Formula & Case & Method & Remark & Strongest-binding-site segregation energy, relative to the most stable site in bulk Rh (negative if bound) [eV] \\
\hline
S-doped Σ5 (310)[001] symmetric tilt grain boundary in fcc Rh & 1.09 at/nm² of solute & RPBE & the same calculation in r2SCAN missed its lab check & -1.65 \\